DFT results

1. VSn, (10-11) slab, about 8 Å thick, with Pb for the outermost Sn: GGA-PBEsol vacuum work function 4.41 eV
2. orthorhombic Zr<sub>2</sub>TiN in Immm, #71, (100)-oriented surface, 4.9 Å film: GGA-PBEsol vacuum work function 2.99 eV
3. HgGaTeI, neutral Hg-on-I antisite in a sheet, 36-atom cell: r²SCAN (remark: doubtful) vacuum work function 3.86 eV
4. V2Mo3 in R-3m, (10-11) surface, 10.8 Å film: GGA-PBEsol vacuum work function 3.74 eV
5. monoclinic Mg<sub>2</sub>Cr<sub>2</sub>O<sub>7</sub> in C2/m, #12, (110)-oriented surface, 4.9 Å film: r²SCAN vacuum work function 5.35 eV
6. NbAu2 in P6/mmm, (11-20) surface, 11.6 Å film: rev-vdW-DF2 vacuum work function 5.39 eV
7. SrCaAuAg, (110) film, about 8 Å thick, with Hg for the outermost Ag: r²SCAN vacuum work function 2.88 eV
8. tetragonal HfNb<sub>2</sub>VC<sub>4</sub> in I4/mmm, #139, (100)-oriented surface, 11.1 Å film: optPBE-vdW vacuum work function 3.91 eV
9. rhombohedral TiVSnS<sub>6</sub> in R3, #146, isolated sheet, 1 layer: rev-vdW-DF2 (remark: doubtful) vacuum work function 5.97 eV
10. YTi2Co3 in P4/mmm, (110) surface, 4.2 Å film: GGA-PBEsol vacuum work function 3.59 eV
11. SrCa2Au3 in P4/mmm, (110) surface, 12.9 Å film: r2SCAN+SOC vacuum work function 2.76 eV
12. hexagonal MoRu<sub>2</sub>Co in P-6m2, #187, (11-20)-oriented surface, 4.0 Å film: WC vacuum work function 3.91 eV
13. Ti6TaIn5 in Cmmm, (010) surface, 13.1 Å film: OFR2 vacuum work function 4.26 eV
14. orthorhombic Sc<sub>2</sub>SbSe in Pnma, #62, (100)-oriented surface, 6.8 Å film: HSE vacuum work function 4.21 eV
15. tetragonal ordered Hf<sub>0.25</sub>Zr<sub>0.75</sub>N in P4/mmm, #123, (110)-oriented surface, 9.1 Å film: GGA-PBEsol vacuum work function 2.20 eV
16. Sr2Cu in I4/mcm, (101) surface, 10.3 Å film: rev-vdW-DF2 (remark: doubtful: the cells may differ in a second way, such as a distortion that only some of them made, so their differences needn't come from the stated change) vacuum work function 2.75 eV